First-principles data

Task: estimate the DFT-r2SCAN result for BCV in Cmcm, no. 63.
Answer: largest local moment 0.52 Bohr magnetons, net magnetization 0.00 T, unsigned degree of spin polarisation at EF 0.0 % and lowest energy among non-FM spin configurations, referenced to FM -7 meV per magnetic atom